First-principles data

BF3/a-SiO2 with 4.1 surface OH groups per nm², coverage 0.69 per nm², reacted: split into BF2 (on O) and F (on Si), 1 B-F bond opened by RPBE-D3//r²SCAN+rVV10 (remark: the same calculation in r2SCAN+rVV10 missed its lab check; one small patch, and a learned potential made the glass; the surface is metastable, as it has a lower form; other products may be lower) -> reactive adsorption energy from the gas (negative if exothermic) -1.18 eV